First-principles data

PBE gives orthorhombic GeO8SiSn2 (space group Immm) an E_f of -1.62 eV atom⁻¹.